DFT results

rhombohedral CeSmN₂ (R-3m); PBEsol; V/N: 15.6 Å^3/atom
orthorhombic Mn₄As₃Te (Cmmm); r2SCAN; density: 6.09 g/cc; E_hull (compound itself excluded from the hull): 104 meV atom⁻¹; atomisation energy per atom: 3.36 eV atom⁻¹; DOS at the Fermi level: 0.31 per eV per atom
trigonal LiCaYMg₃N₄ (P3m1); r²SCAN+rVV10; V/N: 12.5 Å^3/atom
monoclinic ScSb₃Se₆ (P2₁/c); r²SCAN+rVV10; density: 5.33 g/cc; E_hull (compound itself excluded from the hull): 25 meV atom⁻¹; atomisation energy per atom: 3.57 eV atom⁻¹
tetragonal Ba₂La₃AsSe₂S₂ (I4/mmm); r2SCAN; heat of formation: -2.25 eV atom⁻¹
trigonal Y₁₃Hf₁₆N₃₀ (P-3m1); r2SCAN; heat of formation: -1.95 eV atom⁻¹
monoclinic Al₄SiO₈ (P2₁/c); r2SCAN; heat of formation: -3.15 eV atom⁻¹
triclinic CrSiTeO₈ (P-1); r²SCAN+rVV10; G: 23 GPa; Young's modulus of elasticity: 55 GPa
tetragonal Cu₃Al₂ (I4/mmm); r2SCAN; density: 6.49 g/cc; E_hull (compound itself excluded from the hull): 17 meV atom⁻¹; atomisation energy per atom: 3.99 eV atom⁻¹; DOS at the Fermi level: 0.22 per eV per atom; vs experiment: Cu3Al2 (δ): density = 6.25 g/cm³
triclinic K₁₂Ti₁₁WS₃₀ (P1); r²SCANh (remark: the magnetic order is undecided); magnetization M: 0.04 Bohr magnetons per atom
monoclinic ScGaO₃ (C2/m), (1 0 0)-oriented surface; r2SCAN; E_surf: 0.68 J/m²
triclinic BiRhTi₄Sn₁₄O₄₀ (P-1); r²SCANh; heat of formation: -2.04 eV atom⁻¹